Calculations on SiGe (F-43m) with Mg on 1.56% of the Ge sites (3.7×10²⁰ cm⁻³) (ordered alloy, periodic array of neutral dopants, at the undoped r2SCAN lattice, no spin-orbit coupling) with LAK on r2SCAN geometries (remark: not checked against measurements; its carriers are neither clearly free nor bound) yield an energy of the conduction valley at L relative to the band edge (undoped host) of 0.451 eV and a change on doping in the energy of the conduction valley at L relative to the band edge of -0.005 eV.
With LAK on r2SCAN geometries, we obtain for crystalline GaSb (F-43m) containing 6.25 Ge_Sb impurities per hundred Sb sites (1.1×10²¹ cm⁻³) (neutral dopants in a periodic supercell, lattice constants fixed at the undoped r2SCAN+rVV10 values, without SOC) (remark: not checked against measurements) an energy of the conduction valley at L relative to the band edge (undoped host) of 0.132 eV, a change on doping in the energy of the conduction valley at L relative to the band edge of 0.027 eV, an energy of the conduction valley at 0.81 of the way from Γ to X relative to the band edge (undoped host) of 0.467 eV and a change on doping in the energy of the conduction valley at 0.81 of the way from Γ to X relative to the band edge of 0.042 eV.
Calculations on oxygen-doped SiGe (F-43m) with a dopant concentration of 3.7×10²⁰ atoms/cm³ (1.56% of the silicon replaced) (ordered alloy host, periodically repeated neutral impurities of 3m point symmetry, r2SCAN lattice of the dopant-free host, spin-orbit coupling not included) with r²SCAN (remark: not checked against measurements; another form is close in energy, and other methods may prefer it) yield an energy of the conduction valley at L relative to the band edge (undoped host) of 0.421 eV and a change on doping in the energy of the conduction valley at L relative to the band edge of -0.038 eV.
Calculations on selenium-doped SiGe (F-43m) with a dopant concentration of 3.7×10²⁰ atoms/cm³ (1.56% of the germanium replaced) (atomically ordered alloy, neutral dopants on a regular lattice, r2SCAN cell of the dopant-free crystal, SOC off) with HSE06 on r2SCAN geometries (remark: not checked against measurements; its carriers are neither clearly free nor bound) yield an energy of the conduction valley at L relative to the band edge (undoped host) of 0.427 eV.
With TASK on r2SCAN geometries, we obtain for zinc-doped SiGe (F-43m) with a dopant concentration of 3.7×10²⁰ atoms/cm³ (1.56% of the germanium replaced) (atomically ordered alloy, neutral dopants on a regular lattice, r2SCAN cell of the dopant-free crystal, SOC off) (remark: not checked against measurements) an energy of the conduction valley at L relative to the band edge (undoped host) of 0.541 eV and a change on doping in the energy of the conduction valley at L relative to the band edge of -0.007 eV.
With TASK on r2SCAN geometries, we obtain for magnesium-doped GaP (F-43m) with a dopant concentration of 7.7×10²⁰ atoms/cm³ (3.12% of the gallium replaced) (periodically repeated neutral dopants, lattice constants fixed at the undoped r2SCAN values, no SOC) (remark: not checked against measurements) an energy of the conduction valley at L relative to the band edge (undoped host) of 0.232 eV, a change on doping in the energy of the conduction valley at L relative to the band edge of -0.009 eV, an energy of the conduction valley at Γ relative to the band edge (undoped host) of 0.797 eV and a change on doping in the energy of the conduction valley at Γ relative to the band edge of 0.020 eV.
Calculations on GaP (F-43m) with Si on 3.12% of the P sites (7.7×10²⁰ cm⁻³) (periodic array of neutral dopants, at the undoped r2SCAN lattice, no spin-orbit coupling) with r²SCAN (remark: not checked against measurements) yield an energy of the conduction valley at L relative to the band edge (undoped host) of 0.184 eV, a change on doping in the energy of the conduction valley at L relative to the band edge of 0.006 eV, an energy of the conduction valley at Γ relative to the band edge (undoped host) of 0.486 eV and a change on doping in the energy of the conduction valley at Γ relative to the band edge of 0.107 eV.
With LAK on r2SCAN geometries, we obtain for GaSb (F-43m) with Ge on 1.56% of the Ga sites (2.7×10²⁰ cm⁻³) (periodic array of neutral dopants, at the undoped r2SCAN+rVV10 lattice, no spin-orbit coupling) (remark: not checked against measurements) an energy of the conduction valley at L relative to the band edge (undoped host) of 0.129 eV and an energy of the conduction valley at 0.81 of the way from Γ to X relative to the band edge (undoped host) of 0.464 eV.
With LAK on r2SCAN geometries, we obtain for crystalline GaP (F-43m) containing 6.25 C_Ga impurities per hundred Ga sites (1.5×10²¹ cm⁻³) (periodically repeated neutral dopants, lattice constants fixed at the undoped r2SCAN values, no SOC) (remark: not checked against measurements) an energy of the conduction valley at L relative to the band edge (undoped host) of 0.234 eV and an energy of the conduction valley at Γ relative to the band edge (undoped host) of 0.657 eV.
Calculations on SiGe (F-43m) with Mg on 6.25% of the Ge sites (1.5×10²¹ cm⁻³) (ordered alloy, periodic array of neutral dopants, at the undoped r2SCAN lattice, no spin-orbit coupling) with TASK on r2SCAN geometries (remark: not checked against measurements) yield an energy of the conduction valley at L relative to the band edge (undoped host) of 0.541 eV.
With r²SCAN, we obtain for germanium-doped GaP (F-43m) with a dopant concentration of 7.7×10²⁰ atoms/cm³ (3.12% of the gallium replaced) (periodically repeated neutral dopants, lattice constants fixed at the undoped r2SCAN values, no SOC) (remark: not checked against measurements; its carriers are neither clearly free nor bound) an energy of the conduction valley at L relative to the band edge (undoped host) of 0.184 eV and an energy of the conduction valley at Γ relative to the band edge (undoped host) of 0.486 eV.
Calculations on indium-doped GaP (F-43m) with a dopant concentration of 7.7×10²⁰ atoms/cm³ (3.12% of the gallium replaced) (periodically repeated neutral dopants, lattice constants fixed at the undoped r2SCAN values, no SOC) with TASK on r2SCAN geometries (remark: not checked against measurements) yield an energy of the conduction valley at L relative to the band edge (undoped host) of 0.232 eV, a change on doping in the energy of the conduction valley at L relative to the band edge of 0.009 eV, an energy of the conduction valley at Γ relative to the band edge (undoped host) of 0.797 eV and a change on doping in the energy of the conduction valley at Γ relative to the band edge of 0.034 eV.
With LAK on r2SCAN geometries, we obtain for GaAs (F-43m) with Y on 3.12% of the Ga sites (6.9×10²⁰ cm⁻³) (periodic array of neutral dopants, at the undoped r2SCAN lattice, no spin-orbit coupling) (remark: not checked against measurements) an energy of the conduction valley at L relative to the band edge (undoped host) of 0.269 eV and a change on doping in the energy of the conduction valley at L relative to the band edge of 0.011 eV.
With LAK on r2SCAN geometries, we obtain for GaP (F-43m) with S on 3.12% of the P sites (7.7×10²⁰ cm⁻³) (periodic array of neutral dopants, at the undoped r2SCAN lattice, no spin-orbit coupling) (remark: not checked against measurements) an energy of the conduction valley at L relative to the band edge (undoped host) of 0.230 eV, a change on doping in the energy of the conduction valley at L relative to the band edge of 0.029 eV, an energy of the conduction valley at Γ relative to the band edge (undoped host) of 0.665 eV and a change on doping in the energy of the conduction valley at Γ relative to the band edge of -0.034 eV.
Calculations on GaP (F-43m) with Ge on 1.56% of the P sites (3.9×10²⁰ cm⁻³) (periodic array of neutral dopants, at the undoped r2SCAN lattice, no spin-orbit coupling) with r²SCAN (remark: not checked against measurements) yield an energy of the conduction valley at L relative to the band edge (undoped host) of 0.184 eV, a change on doping in the energy of the conduction valley at L relative to the band edge of 0.000 eV, an energy of the conduction valley at Γ relative to the band edge (undoped host) of 0.486 eV and a change on doping in the energy of the conduction valley at Γ relative to the band edge of 0.007 eV.
With r²SCAN, we obtain for zinc-doped GaSb (F-43m) with a dopant concentration of 5.5×10²⁰ atoms/cm³ (3.12% of the gallium replaced) (neutral dopants in a periodic supercell, lattice constants fixed at the undoped r2SCAN+rVV10 values, without SOC) (remark: not checked against measurements) an energy of the conduction valley at L relative to the band edge (undoped host) of 0.194 eV, a change on doping in the energy of the conduction valley at L relative to the band edge of -0.017 eV, an energy of the conduction valley at 0.81 of the way from Γ to X relative to the band edge (undoped host) of 0.557 eV and a change on doping in the energy of the conduction valley at 0.81 of the way from Γ to X relative to the band edge of -0.021 eV.
Calculations on sulfur-doped SiGe (F-43m) with a dopant concentration of 7.3×10²⁰ atoms/cm³ (3.12% of the silicon replaced) (ordered alloy host, periodically repeated neutral impurities of -43m point symmetry, r2SCAN lattice of the dopant-free host, spin-orbit coupling not included) with r²SCAN (remark: not checked against measurements; another form is close in energy, and other methods may prefer it; its carriers are neither clearly free nor bound) yield an energy of the conduction valley at L relative to the band edge (undoped host) of 0.421 eV.